Task: estimate the VASP (HSE06) result for the negatively charged NV center in cubic SiC strained by (−0.9%, +1.7%, 0%).
Answer: longitudinal zero-field splitting 1857 MHz and rhombic ZFS parameter 43.0 MHz

Q: What does PBE spin-spin tensor give for NV (q = −1) in diamond in the strain state (+1.5%, +1.5%, +1.5%)?
A: The longitudinal zero-field splitting is 2834 MHz.